Relaxed structures from a DFT study of an extra F atom in amorphous Ta50N32O18

They can include metastable forms, forms that only their symmetry keeps from distorting, and reference structures, such as a clean host or a free molecule. Many lattices were held, and may come from another functional. Learned potentials proposed many of the starting structures, and made any amorphous part.

A cell of the glass with one added F atom (1 F, 36 N, 20 O and 56 Ta atoms), relaxed in r2SCAN:
113
Lattice="10.8129 0.0609 -0.1128 0.0621 11.2094 0.1189 -0.1143 0.1203 11.2082" pbc="T T T"
Ta 2.356 3.648 0.121
Ta 7.262 8.28 0.231
N 3.728 8.851 0.281
Ta 7.698 2.617 0.426
N 9.175 6.003 0.385
O 10.349 9.025 0.615
Ta 9.664 11.039 0.589
Ta 1.725 9.193 0.712
O 9.785 1.959 0.835
Ta 10.297 4.113 0.84
N 3.698 5.378 0.759
Ta 4.996 1.904 1.038
Ta 4.722 7.296 1.122
O 6.488 10.074 1.107
O 0.774 10.929 1.285
Ta 2.194 0.969 1.407
N 6.061 3.702 1.461
Ta 1.912 6.2 1.487
Ta 4.357 10.388 1.54
Ta 7.322 5.429 1.675
Ta 10.028 7.48 1.856
O 8.284 8.481 1.937
N 3.162 2.74 2.056
N 8.627 3.788 2.202
Ta 7.105 0.326 2.298
N 1.198 7.942 2.44
N 10.801 5.54 2.495
O 9.255 11.211 2.521
Ta 4.385 4.289 2.806
N 5.408 6.187 2.824
Ta 9.735 2.033 2.946
O 1.091 1.655 3.045
Ta 1.28 3.783 3.04
N 4.651 8.823 3.058
Ta 6.955 2.858 3.211
Ta 6.69 7.898 3.218
N 3.34 11.174 3.22
Ta 2.521 9.192 3.445
N 2.715 5.474 3.455
N 8.013 6.203 3.466
O 7.047 9.916 3.716
O 10.091 7.997 3.841
Ta 9.413 4.603 4.082
Ta 2.966 1.781 4.153
Ta 0.979 6.605 4.241
Ta 3.967 7.15 4.217
Ta 5.151 10.85 4.251
N 6.671 1.212 4.627
Ta 6.208 5.429 4.639
F 1.008 10.085 4.557
O 9.98 1.341 4.847
N 0.643 4.667 5.086
N 7.494 3.829 5.176
Ta 8.743 7.14 5.173
Ta 2.917 4.529 5.455
N 4.282 0.885 5.622
O 1.727 1.169 5.61
Ta 5.499 2.896 5.63
Ta 7.746 9.642 5.565
Ta 0.386 2.767 5.861
Ta 0.507 8.613 5.896
Ta 8.498 2.232 5.983
N 4.491 6.011 6.045
N 5.782 9.857 6.098
N 9.418 8.87 6.286
Ta 5.958 7.695 6.412
Ta 6.131 0.653 6.714
Ta 3.792 9.954 6.668
O 8.268 11.313 6.663
Ta 0.123 5.761 6.88
Ta 3.018 1.96 6.975
Ta 7.839 5.045 6.959
Ta 3.02 7.04 7.137
N 1.96 8.944 7.195
N 5.1 2.366 7.814
Ta 4.878 4.606 7.814
O 0.037 11.153 7.753
N 0.9 2.354 7.865
N 4.544 8.495 7.899
N 6.409 6.107 7.986
Ta 9.111 7.737 7.984
N 3.133 0.159 8.133
O 8.918 1.86 8.09
Ta 1.912 4.156 8.28
N 9.409 5.655 8.395
Ta 9.967 3.563 8.471
N 1.473 6.258 8.486
Ta 9.24 10.99 8.484
O 6.888 0.452 8.629
Ta 7.074 2.655 8.741
Ta 0.995 8.302 8.932
O 9.993 9.287 9.005
Ta 1.345 0.694 9.088
Ta 5.496 7.332 9.283
Ta 3.944 2.045 9.616
N 3.52 4.205 9.576
O 7.793 7.577 9.634
Ta 3.807 9.756 9.62
O 10.227 0.564 9.939
Ta 7.687 5.462 9.883
Ta 3.032 6.278 9.948
N 1.717 10.002 9.923
O 5.851 9.262 10.022
N 8.608 3.62 10.101
N 0.52 4.016 10.127
Ta -0.016 6.029 10.307
Ta 6.545 0.25 10.596
O 8.23 10.226 10.611
N 4.509 0.343 10.676
N 2.037 1.722 10.659
Ta 5.156 4.566 10.799
N 1.434 7.441 10.859
N 6.229 6.449 11.202

A cell of the glass after its guest was taken out (36 N, 20 O and 56 Ta atoms), relaxed in r2SCAN:
112
Lattice="10.8129 0.0609 -0.1128 0.0621 11.2094 0.1189 -0.1143 0.1203 11.2082" pbc="T T T"
Ta 2.353 3.634 0.123
Ta 7.273 8.275 0.225
N 3.71 8.84 0.316
Ta 7.697 2.623 0.424
N 9.169 6.016 0.384
O 10.352 9.029 0.615
Ta 9.662 11.049 0.573
Ta 1.717 9.199 0.733
O 9.785 1.969 0.824
Ta 10.294 4.121 0.838
N 3.698 5.373 0.765
Ta 4.995 1.909 1.042
Ta 4.732 7.286 1.116
O 6.486 10.071 1.104
O 0.767 10.934 1.292
Ta 2.197 0.961 1.41
N 6.073 3.705 1.459
Ta 1.912 6.201 1.491
Ta 4.354 10.388 1.551
Ta 7.335 5.44 1.667
Ta 10.043 7.497 1.872
O 8.294 8.504 1.93
N 3.156 2.739 2.062
N 8.633 3.795 2.205
Ta 7.12 0.325 2.283
N 10.808 5.554 2.492
N 1.231 7.968 2.458
O 9.268 11.225 2.516
Ta 4.396 4.285 2.799
N 5.434 6.189 2.805
Ta 9.737 2.043 2.937
O 1.08 1.65 3.041
Ta 1.288 3.785 3.034
N 4.668 8.828 3.1
Ta 6.961 2.866 3.212
Ta 6.707 7.923 3.211
N 3.339 11.184 3.231
N 2.727 5.46 3.459
N 8.035 6.23 3.454
Ta 2.539 9.19 3.548
O 7.069 9.939 3.727
O 10.121 8.046 3.854
Ta 9.428 4.63 4.078
Ta 2.935 1.768 4.168
Ta 1.001 6.624 4.234
Ta 3.988 7.121 4.213
Ta 5.167 10.874 4.24
N 6.664 1.241 4.638
Ta 6.233 5.442 4.621
O 9.968 1.35 4.842
N 0.645 4.677 5.086
N 7.489 3.832 5.177
Ta 8.767 7.165 5.17
Ta 2.894 4.52 5.459
N 4.264 0.882 5.614
O 1.692 1.167 5.617
Ta 5.47 2.908 5.609
Ta 7.747 9.64 5.584
Ta 0.384 2.778 5.867
Ta 0.585 8.63 5.891
Ta 8.485 2.23 5.984
N 4.492 6.002 6.047
N 5.754 9.873 6.109
N 9.457 8.899 6.272
Ta 5.956 7.708 6.41
O 8.198 0.117 6.539
Ta 3.709 9.9 6.575
Ta 6.117 0.668 6.695
Ta 7.844 5.049 6.95
Ta 0.116 5.778 6.881
Ta 3.01 1.94 6.982
Ta 3.018 7.005 7.155
N 1.975 8.882 7.26
O 0.051 11.137 7.742
N 5.095 2.358 7.806
Ta 4.874 4.597 7.81
N 0.894 2.349 7.873
N 4.52 8.476 7.883
N 6.408 6.102 7.979
Ta 9.104 7.755 7.971
O 8.913 1.855 8.088
N 3.221 11.312 8.225
Ta 1.906 4.152 8.282
N 9.4 5.663 8.395
Ta 9.96 3.563 8.469
N 1.47 6.249 8.495
Ta 9.248 10.98 8.464
O 6.862 0.446 8.619
Ta 7.065 2.642 8.737
Ta 0.996 8.289 8.964
O 10 9.281 9.01
Ta 1.359 0.681 9.078
Ta 5.483 7.321 9.274
Ta 3.947 2.032 9.621
N 3.515 4.19 9.579
O 7.775 7.582 9.616
Ta 3.786 9.726 9.607
O 10.231 0.561 9.927
Ta 7.678 5.464 9.87
N 1.714 9.998 9.947
Ta 3.028 6.262 9.96
O 5.823 9.247 10.027
N 8.594 3.62 10.087
N 0.512 4.009 10.127
Ta -0.023 6.025 10.312
Ta 6.535 0.244 10.589
O 8.224 10.224 10.601
N 4.497 0.332 10.678
N 2.032 1.713 10.655
Ta 5.152 4.558 10.8
N 1.437 7.431 10.874
N 6.228 6.447 11.192

A cell of the glass with one added F atom (1 F, 36 N, 20 O and 56 Ta atoms), relaxed in r2SCAN:
113
Lattice="10.8129 0.0609 -0.1128 0.0621 11.2094 0.1189 -0.1143 0.1203 11.2082" pbc="T T T"
N 6.354 6.264 0.05
Ta 2.334 3.596 0.165
Ta 7.171 8.293 0.226
N 3.614 8.778 0.286
N 9.135 5.949 0.422
Ta 7.649 2.561 0.48
Ta 9.641 11.012 0.536
O 10.303 9.018 0.625
Ta 1.651 9.214 0.699
O 9.719 1.953 0.839
Ta 10.256 4.091 0.85
N 3.659 5.386 0.777
Ta 4.926 1.863 1.033
Ta 4.765 7.298 1.163
O 6.42 10.058 1.173
O 0.728 10.96 1.204
Ta 1.82 6.143 1.448
Ta 2.181 0.913 1.548
N 6.019 3.664 1.501
Ta 4.269 10.303 1.486
Ta 7.345 5.349 1.723
Ta 9.972 7.462 1.842
O 8.223 8.488 1.946
N 3.078 2.766 2.038
N 8.591 3.704 2.359
N 1.219 7.918 2.398
Ta 7.154 0.132 2.453
N 10.806 5.487 2.502
O 9.266 11.151 2.504
Ta 4.267 4.432 2.735
O 0.803 1.666 2.928
Ta 9.688 1.975 2.895
N 5.394 6.239 2.895
N 4.606 8.738 2.91
Ta 1.272 3.704 3.028
N 5.491 1.114 3.091
N 3.302 11.139 3.223
Ta 6.704 2.858 3.318
Ta 6.678 7.96 3.254
N 8.045 6.223 3.437
N 2.692 5.583 3.482
Ta 2.343 9.262 3.528
O 10.066 7.967 3.77
Ta 3.803 1.912 3.947
O 8.057 1.434 4.049
Ta 9.428 4.625 4.119
Ta 0.959 6.622 4.234
Ta 3.906 7.241 4.283
Ta 5.034 10.406 4.299
Ta 6.226 5.474 4.652
O 1.106 10.108 4.743
F 10.24 1.208 5.094
N 7.531 3.846 5.125
N 0.7 4.672 5.057
O 2.012 1.764 5.185
Ta 8.729 7.186 5.156
Ta 3.016 4.657 5.501
Ta 7.685 9.687 5.537
N 4.415 0.725 5.67
Ta 0.399 2.892 5.923
Ta 5.653 3.018 5.915
Ta 0.538 8.704 5.92
Ta 8.485 2.225 6.013
N 4.535 6.053 6.057
N 9.415 8.897 6.241
N 5.795 9.793 6.231
O 8.152 0.192 6.477
Ta 5.984 7.66 6.451
Ta 3.759 9.906 6.743
Ta 6.075 0.515 6.869
Ta 3.045 1.9 6.867
Ta 0.1 5.77 6.893
Ta 7.849 5.043 6.967
Ta 3.02 7.012 7.21
N 1.956 8.89 7.296
O 0.037 11.137 7.683
N 0.877 2.344 7.848
N 5.085 2.325 7.871
Ta 4.927 4.643 7.934
N 6.414 6.131 8.044
Ta 9.072 7.762 7.972
N 4.498 8.431 7.952
N 3.034 0.233 8.074
O 8.912 1.875 8.075
Ta 1.923 4.132 8.256
N 9.383 5.674 8.427
Ta 9.246 10.986 8.38
Ta 9.944 3.57 8.495
N 1.428 6.227 8.504
O 6.995 0.451 8.714
Ta 7.068 2.663 8.779
Ta 0.944 8.29 8.974
O 9.943 9.3 9.02
Ta 1.321 0.73 9.125
Ta 5.449 7.345 9.35
Ta 3.906 2.034 9.595
N 3.481 4.178 9.611
Ta 3.8 9.894 9.635
O 7.775 7.589 9.674
O 10.15 0.564 9.886
Ta 7.664 5.457 9.9
N 1.694 10.024 9.909
Ta 2.973 6.248 9.985
O 5.814 9.325 10.014
N 8.578 3.599 10.14
N 0.496 3.973 10.14
Ta -0.068 5.989 10.302
N 4.482 0.349 10.706
Ta 6.546 0.258 10.653
N 2.003 1.703 10.719
O 8.16 10.174 10.701
Ta 5.109 4.539 10.863
N 1.37 7.422 10.863

A cell of the glass after its guest was taken out (36 N, 20 O and 56 Ta atoms), relaxed in r2SCAN:
112
Lattice="10.8129 0.0609 -0.1128 0.0621 11.2094 0.1189 -0.1143 0.1203 11.2082" pbc="T T T"
N 6.347 6.26 0.047
Ta 2.334 3.591 0.166
Ta 7.173 8.292 0.23
N 3.609 8.777 0.296
N 9.126 5.964 0.421
Ta 7.645 2.546 0.473
Ta 9.637 11.032 0.509
O 10.306 9.018 0.618
Ta 1.645 9.217 0.703
O 9.727 1.956 0.792
Ta 10.251 4.104 0.82
N 3.662 5.386 0.776
Ta 4.911 1.856 1.067
Ta 4.76 7.302 1.165
O 6.41 10.059 1.171
O 0.72 10.966 1.19
N 6.018 3.661 1.517
Ta 1.82 6.142 1.451
Ta 4.257 10.309 1.501
Ta 2.164 0.913 1.566
Ta 7.344 5.356 1.722
Ta 9.973 7.47 1.838
N 3.065 2.759 2.049
O 8.223 8.494 1.95
N 8.585 3.718 2.339
N 1.223 7.92 2.404
Ta 7.128 0.12 2.457
N 10.81 5.495 2.488
O 9.251 11.161 2.473
Ta 4.258 4.423 2.743
Ta 9.653 1.995 2.857
N 5.389 6.233 2.891
N 4.597 8.73 2.919
O 0.778 1.66 2.962
Ta 1.262 3.703 3.019
N 5.496 1.135 3.133
Ta 6.672 7.968 3.244
N 3.295 11.144 3.239
Ta 6.728 2.855 3.334
N 8.037 6.232 3.434
N 2.688 5.586 3.494
Ta 2.329 9.268 3.539
O 10.06 7.97 3.764
Ta 3.785 1.906 3.972
O 8.137 1.423 4.076
Ta 9.43 4.626 4.118
Ta 0.95 6.617 4.232
Ta 3.897 7.244 4.296
Ta 5.033 10.41 4.298
Ta 6.216 5.484 4.654
O 1.07 10.113 4.736
N 0.673 4.638 5.045
N 7.564 3.89 5.092
Ta 8.727 7.191 5.154
O 1.925 1.681 5.259
Ta 3.035 4.638 5.493
Ta 7.68 9.694 5.53
N 4.391 0.687 5.681
Ta 5.703 3.039 5.927
Ta 0.534 8.697 5.921
Ta 8.474 2.238 6.001
Ta 0.4 2.86 5.951
N 4.539 6.052 6.064
N 9.412 8.901 6.239
N 5.793 9.771 6.219
O 8.187 0.206 6.433
Ta 5.994 7.65 6.466
Ta 3.759 9.895 6.743
Ta 6.064 0.502 6.868
Ta 3.065 1.896 6.876
Ta 0.104 5.768 6.886
Ta 7.857 5.057 6.966
Ta 3.023 7.015 7.211
N 1.955 8.888 7.298
O 0.077 11.15 7.601
N 0.879 2.346 7.877
N 5.101 2.337 7.865
Ta 4.925 4.646 7.936
Ta 9.077 7.763 7.974
N 4.497 8.436 7.966
N 3.067 0.228 8.089
O 8.906 1.88 8.072
N 6.413 6.131 8.052
Ta 1.928 4.137 8.256
Ta 9.294 11.005 8.304
N 9.387 5.673 8.422
Ta 9.944 3.568 8.507
N 1.427 6.229 8.503
O 7.016 0.426 8.695
Ta 7.07 2.654 8.782
Ta 0.94 8.293 8.975
O 9.938 9.324 9.001
Ta 1.348 0.735 9.138
Ta 5.443 7.343 9.356
Ta 3.937 2.03 9.59
N 3.486 4.168 9.614
Ta 3.807 9.896 9.645
O 7.779 7.595 9.674
O 10.164 0.553 9.845
Ta 7.662 5.465 9.893
N 1.698 10.024 9.91
Ta 2.971 6.24 9.985
O 5.813 9.324 10.024
N 8.579 3.603 10.142
N 0.499 3.976 10.139
Ta -0.072 5.999 10.294
Ta 6.542 0.261 10.63
N 4.482 0.355 10.734
N 2.018 1.703 10.73
O 8.149 10.163 10.74
Ta 5.111 4.523 10.871
N 1.374 7.422 10.862

A cell of the glass after its guest was taken out (36 N, 20 O and 56 Ta atoms), relaxed in r2SCAN:
112
Lattice="10.8129 0.0609 -0.1128 0.0621 11.2094 0.1189 -0.1143 0.1203 11.2082" pbc="T T T"
N 6.328 6.265 0.039
Ta 2.312 3.6 0.144
Ta 7.146 8.302 0.216
N 3.584 8.775 0.271
N 9.116 5.942 0.412
Ta 7.659 2.551 0.477
O 10.276 9.029 0.637
Ta 9.601 11.073 0.571
Ta 1.614 9.219 0.69
N 3.638 5.378 0.772
O 9.675 1.941 0.874
Ta 10.23 4.086 0.866
Ta 4.915 1.869 1.026
Ta 4.745 7.295 1.146
O 6.37 10.076 1.161
O 0.696 10.962 1.214
Ta 1.795 6.136 1.441
Ta 2.151 0.918 1.536
N 6.023 3.645 1.504
Ta 4.24 10.291 1.472
Ta 7.304 5.356 1.726
Ta 9.941 7.487 1.836
O 8.193 8.544 1.946
N 3.061 2.762 2.024
N 8.566 3.717 2.332
N 1.197 7.912 2.39
N 10.778 5.49 2.494
O 9.261 11.163 2.601
Ta 4.276 4.394 2.744
Ta 7.238 11.199 2.664
O 0.813 1.682 2.895
N 5.381 6.225 2.872
N 4.565 8.721 2.892
Ta 9.644 1.973 3.037
Ta 1.241 3.694 3.023
N 5.525 1.067 3.073
Ta 6.654 7.965 3.235
N 3.284 11.126 3.207
Ta 6.751 2.8 3.325
N 8.01 6.238 3.426
N 2.685 5.563 3.468
Ta 2.317 9.25 3.521
O 10.051 7.974 3.766
Ta 3.81 1.883 3.919
Ta 9.39 4.626 4.107
Ta 0.94 6.607 4.221
Ta 3.896 7.222 4.269
Ta 5.003 10.384 4.295
Ta 6.191 5.486 4.655
O 1.101 10.104 4.744
O 10.079 1.351 4.94
N 0.691 4.653 5.047
O 2.033 1.74 5.148
N 7.47 3.871 5.129
Ta 8.707 7.196 5.148
Ta 3.001 4.658 5.491
Ta 7.695 9.737 5.466
N 4.462 0.786 5.651
Ta 8.493 2.271 5.939
Ta 0.354 2.83 5.866
Ta 5.627 2.984 5.892
Ta 0.518 8.699 5.913
N 4.517 6.066 6.055
N 9.387 8.901 6.236
N 5.8 9.795 6.193
Ta 5.975 7.681 6.425
O 8.147 0.2 6.463
Ta 3.756 9.925 6.745
Ta 3.025 1.916 6.849
Ta 6.095 0.509 6.859
Ta 0.081 5.769 6.877
Ta 7.815 5.064 6.968
Ta 2.995 7.021 7.202
N 1.939 8.895 7.287
O 0.039 11.138 7.655
N 0.863 2.344 7.814
N 5.068 2.342 7.868
Ta 4.892 4.654 7.908
N 4.489 8.448 7.93
N 3.005 0.241 8.049
N 6.375 6.14 8.033
Ta 9.066 7.755 7.965
O 8.893 1.873 8.074
Ta 1.898 4.133 8.243
N 9.36 5.667 8.405
Ta 9.256 11.008 8.354
Ta 9.93 3.573 8.465
N 1.408 6.23 8.491
O 6.957 0.457 8.708
Ta 7.056 2.684 8.746
Ta 0.924 8.291 8.966
O 9.909 9.308 9.011
Ta 1.305 0.739 9.113
Ta 5.414 7.349 9.335
Ta 3.886 2.041 9.592
N 3.464 4.185 9.598
Ta 3.776 9.917 9.631
O 7.755 7.591 9.66
O 10.134 0.551 9.887
Ta 7.631 5.46 9.892
N 1.674 10.031 9.899
Ta 2.948 6.253 9.977
O 5.793 9.319 10.003
N 8.538 3.602 10.123
N 0.469 3.962 10.124
Ta 10.714 6.04 10.184
Ta 6.539 0.281 10.659
N 4.466 0.358 10.696
N 1.98 1.709 10.709
O 8.142 10.199 10.73
Ta 5.092 4.522 10.861
N 1.335 7.418 10.854

A cell of the glass after its guest was taken out (36 N, 20 O and 56 Ta atoms), relaxed in r2SCAN:
112
Lattice="10.8129 0.0609 -0.1128 0.0621 11.2094 0.1189 -0.1143 0.1203 11.2082" pbc="T T T"
Ta 2.337 3.621 0.137
N 6.349 6.332 0.058
N 9.254 5.795 0.195
Ta 7.689 2.596 0.423
Ta 7.177 8.332 0.362
N 3.565 8.81 0.389
Ta 9.624 11.135 0.488
O 10.23 9.076 0.707
Ta 1.56 9.235 0.717
O 9.752 1.964 0.816
N 3.62 5.433 0.797
Ta 10.288 4.007 0.9
Ta 4.964 1.973 1.131
O 0.724 11.027 1.12
Ta 4.729 7.323 1.226
O 6.339 10.136 1.172
Ta 2.164 0.989 1.434
Ta 7.679 5.493 1.468
Ta 1.779 6.168 1.478
Ta 4.252 10.395 1.519
N 6.102 3.759 1.551
Ta 9.776 7.632 1.988
N 3.094 2.792 2.102
O 8.13 8.843 2.14
N 8.627 3.654 2.334
N 10.751 5.584 2.442
N 1.156 7.943 2.41
O 9.458 11.178 2.555
N 5.734 0.816 2.809
Ta 4.365 4.38 2.757
Ta 7.468 10.908 2.789
N 4.52 8.806 2.924
N 5.224 6.317 2.996
O 1.053 1.654 3.066
Ta 9.73 1.954 3.055
Ta 1.269 3.789 3.104
Ta 6.796 2.644 3.209
N 3.265 11.179 3.213
Ta 6.584 7.982 3.331
N 8.051 6.294 3.359
N 2.646 5.51 3.483
Ta 2.285 9.315 3.517
O 10.042 8.149 3.887
Ta 9.363 4.641 4.094
Ta 3.022 1.79 4.155
Ta 0.899 6.645 4.222
Ta 3.832 7.293 4.314
Ta 5.016 10.476 4.323
Ta 6.152 5.526 4.657
O 1.02 10.1 4.717
O 10.076 1.362 4.975
N 7.457 3.888 5.056
N 0.622 4.705 5.081
Ta 8.708 7.19 5.174
Ta 2.899 4.589 5.449
N 4.488 1.041 5.451
Ta 7.616 9.721 5.485
O 1.834 1.191 5.6
Ta 5.529 3.044 5.622
Ta 8.443 2.276 5.883
Ta 0.433 2.805 5.86
Ta 0.439 8.707 5.904
N 4.472 6.045 6.023
N 9.308 8.926 6.345
N 5.697 9.92 6.272
O 8.104 0.194 6.437
Ta 5.901 7.773 6.397
Ta 6.073 0.7 6.737
Ta 3.646 9.82 6.684
Ta 7.819 5.065 6.894
Ta 0.083 5.75 6.872
Ta 3.08 1.965 7.009
Ta 2.962 6.98 7.172
N 1.876 8.833 7.26
O 0.206 11.066 7.561
N 5.078 2.372 7.83
Ta 4.9 4.644 7.814
N 0.94 2.307 7.853
N 6.401 6.13 7.95
N 4.446 8.401 7.916
O 8.948 1.809 7.975
Ta 9.052 7.696 8.016
Ta 9.403 10.997 8.174
N 3.279 11.214 8.213
Ta 1.919 4.127 8.303
Ta 9.981 3.514 8.429
N 9.368 5.604 8.363
N 1.428 6.229 8.51
Ta 7.092 2.636 8.622
O 6.803 0.456 8.659
Ta 0.896 8.255 8.989
O 9.85 9.303 9.002
Ta 1.472 0.675 9.075
Ta 5.519 7.305 9.326
N 3.526 4.25 9.611
Ta 3.675 9.505 9.643
Ta 3.981 2.1 9.686
O 7.745 7.571 9.675
O 10.169 0.525 9.77
Ta 7.607 5.408 9.791
N 8.471 3.521 9.94
N 1.62 9.963 9.919
Ta 2.972 6.306 10
N 0.466 3.889 10.136
O 5.721 9.221 10.053
Ta -0.069 5.911 10.239
Ta 6.547 0.309 10.615
N 2.051 1.714 10.647
N 4.533 0.459 10.797
O 8.111 10.2 10.79
Ta 5.119 4.58 10.922
N 1.243 7.394 10.918

A cell of the glass with one added F atom (1 F, 36 N, 20 O and 56 Ta atoms), relaxed in r2SCAN:
113
Lattice="10.8129 0.0609 -0.1128 0.0621 11.2094 0.1189 -0.1143 0.1203 11.2082" pbc="T T T"
Ta 2.373 3.583 0.144
N 6.356 6.325 0.054
Ta 7.177 8.335 0.267
Ta 7.636 2.552 0.382
N 9.163 5.908 0.394
N 3.618 8.826 0.379
Ta 9.617 11.004 0.487
O 10.29 8.994 0.623
Ta 1.632 9.227 0.73
O 9.719 1.956 0.764
Ta 10.293 4.071 0.842
N 3.688 5.417 0.778
Ta 4.929 1.956 1.016
Ta 4.759 7.343 1.194
O 6.448 10.152 1.189
O 0.692 10.973 1.19
N 6.085 3.695 1.437
Ta 2.169 0.934 1.515
Ta 1.821 6.107 1.456
Ta 4.306 10.405 1.57
Ta 7.4 5.396 1.671
Ta 9.97 7.47 1.886
O 8.237 8.506 1.966
N 3.113 2.758 2.092
N 8.637 3.724 2.328
N 1.224 7.905 2.405
O 9.086 11.168 2.359
Ta 6.923 0.281 2.584
N 0.034 5.398 2.604
Ta 4.38 4.383 2.712
Ta 9.746 1.968 2.789
N 5.414 6.255 2.887
N 4.569 8.745 2.949
O 0.825 1.594 2.965
Ta 1.316 3.674 3.085
Ta 6.816 2.872 3.221
Ta 6.668 8.016 3.271
N 3.294 11.14 3.27
N 8.117 6.272 3.381
N 2.717 5.483 3.468
Ta 2.343 9.262 3.544
O 10.11 8.02 3.814
Ta 3.918 1.747 3.93
O 8.224 1.488 3.997
Ta 9.473 4.644 4.096
Ta 0.998 6.626 4.232
Ta 3.891 7.179 4.275
N 5.865 1.181 4.401
Ta 5.007 10.317 4.388
Ta 6.333 5.498 4.578
O 1.146 10.106 4.8
O 2.196 2.465 4.95
N 7.637 3.875 5.076
N 0.696 4.734 5.072
F 10.353 1.225 5.212
Ta 8.736 7.197 5.151
Ta 2.964 4.562 5.503
Ta 7.669 9.638 5.613
N 3.904 0.416 5.699
Ta 5.728 3.117 5.78
Ta 0.508 8.673 5.92
Ta 8.548 2.256 5.975
Ta 0.354 2.971 5.951
N 4.5 6.012 6.013
N 9.397 8.907 6.295
N 5.779 9.843 6.335
O 8.061 0.237 6.371
Ta 5.935 7.683 6.435
Ta 5.942 0.687 6.65
Ta 3.637 9.783 6.737
Ta 3.094 1.862 6.904
Ta 7.86 5.061 6.933
Ta 0.094 5.778 6.907
Ta 2.965 6.951 7.175
N 1.903 8.853 7.316
O 0.054 11.079 7.626
N 0.93 2.276 7.803
N 5.035 2.332 7.756
Ta 4.901 4.65 7.855
O 8.875 1.828 8.045
N 6.427 6.116 7.992
Ta 9.043 7.746 7.992
N 4.455 8.364 7.961
N 3.195 0.156 8.234
Ta 1.913 4.105 8.281
Ta 9.253 10.973 8.274
N 9.391 5.644 8.418
Ta 9.921 3.533 8.485
N 1.428 6.204 8.535
O 6.799 0.424 8.567
Ta 7.005 2.616 8.7
Ta 0.917 8.268 9.019
O 9.909 9.294 9.008
Ta 1.356 0.694 9.122
Ta 5.506 7.318 9.334
Ta 3.903 2.029 9.589
N 3.52 4.188 9.587
O 7.756 7.586 9.684
Ta 3.726 9.635 9.67
O 10.135 0.534 9.817
Ta 7.655 5.455 9.875
N 1.634 9.994 9.942
N 8.527 3.57 10.047
Ta 2.984 6.265 9.986
N 0.493 3.929 10.134
O 5.758 9.286 10.051
Ta -0.052 5.963 10.303
Ta 6.495 0.292 10.56
N 1.996 1.657 10.712
O 8.107 10.182 10.691
N 4.487 0.402 10.78
Ta 5.129 4.587 10.818
N 1.363 7.404 10.903

A cell of the glass after its guest was taken out (36 N, 20 O and 56 Ta atoms), relaxed in r2SCAN:
112
Lattice="10.8129 0.0609 -0.1128 0.0621 11.2094 0.1189 -0.1143 0.1203 11.2082" pbc="T T T"
Ta 2.381 3.578 0.146
N 6.355 6.327 0.059
Ta 7.173 8.34 0.271
Ta 7.64 2.55 0.377
N 9.16 5.914 0.395
N 3.61 8.828 0.384
Ta 9.615 11.028 0.458
O 10.286 9.001 0.618
O 9.727 1.967 0.737
Ta 1.62 9.23 0.728
Ta 10.298 4.08 0.831
N 3.687 5.416 0.783
Ta 4.924 1.952 1.044
Ta 4.751 7.345 1.202
O 6.436 10.153 1.193
O 0.685 10.984 1.178
N 6.089 3.688 1.449
Ta 2.157 0.932 1.546
Ta 1.824 6.111 1.458
Ta 4.296 10.409 1.577
Ta 7.399 5.397 1.677
Ta 9.969 7.473 1.874
O 8.232 8.499 1.97
N 3.103 2.754 2.108
N 8.635 3.729 2.33
O 9.074 11.174 2.332
N 1.212 7.906 2.405
Ta 6.919 0.267 2.588
N 0.035 5.398 2.6
Ta 4.37 4.381 2.726
Ta 9.719 1.98 2.781
N 5.403 6.251 2.894
N 4.558 8.739 2.944
O 0.796 1.576 3.007
Ta 1.308 3.671 3.09
Ta 6.827 2.861 3.232
Ta 6.661 8.006 3.273
N 3.276 11.137 3.283
N 8.104 6.263 3.394
N 2.707 5.482 3.47
Ta 2.32 9.264 3.542
O 10.094 8.003 3.802
Ta 3.939 1.735 3.936
O 8.285 1.461 4.041
Ta 9.478 4.642 4.103
Ta 0.991 6.618 4.231
Ta 3.878 7.183 4.281
N 5.89 1.171 4.418
Ta 4.995 10.297 4.386
Ta 6.325 5.493 4.588
O 1.084 10.116 4.764
O 2.197 2.442 4.979
N 7.648 3.895 5.059
N 0.684 4.704 5.068
Ta 8.73 7.199 5.155
Ta 2.978 4.544 5.492
Ta 7.665 9.655 5.602
N 3.908 0.406 5.702
Ta 5.761 3.108 5.806
Ta 0.507 8.68 5.918
Ta 8.546 2.269 5.977
Ta 0.348 2.937 5.967
N 4.501 6.012 6.015
O 8.093 0.252 6.344
N 9.395 8.908 6.282
N 5.784 9.831 6.329
Ta 5.94 7.685 6.436
Ta 5.909 0.672 6.667
Ta 3.644 9.779 6.743
Ta 3.104 1.864 6.912
Ta 7.861 5.071 6.942
Ta 0.101 5.771 6.899
Ta 2.965 6.949 7.169
N 1.904 8.856 7.311
O 0.076 11.098 7.49
N 0.938 2.271 7.813
N 5.037 2.348 7.777
Ta 4.903 4.653 7.857
O 8.869 1.832 8.044
N 6.429 6.119 7.993
Ta 9.055 7.747 7.994
N 4.455 8.356 7.964
N 3.212 0.154 8.239
Ta 9.304 10.996 8.19
Ta 1.913 4.111 8.289
N 9.397 5.646 8.413
Ta 9.925 3.534 8.491
N 1.433 6.21 8.535
O 6.789 0.424 8.56
Ta 7.008 2.619 8.702
Ta 0.918 8.272 9.018
O 9.913 9.327 8.975
Ta 1.383 0.706 9.139
Ta 5.514 7.317 9.338
Ta 3.919 2.033 9.604
N 3.523 4.194 9.595
O 7.761 7.594 9.686
Ta 3.71 9.601 9.673
O 10.154 0.53 9.77
Ta 7.653 5.459 9.871
N 1.633 10.001 9.941
N 8.527 3.573 10.042
Ta 2.983 6.271 9.99
N 0.503 3.93 10.13
O 5.751 9.286 10.055
Ta -0.054 5.968 10.296
Ta 6.5 0.291 10.553
N 2.007 1.656 10.729
O 8.1 10.177 10.715
N 4.499 0.424 10.806
Ta 5.132 4.589 10.828
N 1.356 7.407 10.904
